CuGaSi$_{2}$O$_{6}$ (space group C2/c)
functional: PBE
V/N: 14.1 A^3/atom

NiAs-type NiS, uniaxial strain ∥ [1$\bar{1}$00]: -0.75%
functional: PBE
a-axis length: 3.435 angstrom
cell length c: 5.197 angstrom
D$_{calc}$: 5.641 g/cm³
mean nearest-neighbor separation: 2.365 angstrom
minimum first-shell coordination distance d$_{min}$ of Ni: 2.365 angstrom
distance from Ni to its farthest first-shell neighbor: 2.598 angstrom
observed: unstrained NiS (NiAs type, P63/mmc): a = 3.43 Å (basal-plane metal-metal distance), density 5.5 g/cm³